DFT results

DFT-LDA predicts that LaYTa₂O₈ (P2, No. 3) has a mean separation ⟨d⟩ between yttrium and its 8 closest neighbors of 2.362 Å and a mean separation ⟨d⟩ between lanthanum and its 8 closest neighbors of 2.438 Å. DFT-LDA gives M'-yttrium orthotantalate (P2/c, No. 13) a mean separation ⟨d⟩ between yttrium and its 8 closest neighbors of 2.329 Å.